At the rev-vdW-DF2 level, As-doped stepped Mo(321) (one dopant atom on the Mo site 4.0 Å below the surface) (remark: this method missed its lab check on pure metals) shows an As-on-Mo defect formation energy E_f (chemical potentials: gas-phase AsH3 − 3/2 H2 for As, elemental solid for Mo) of -0.36 eV.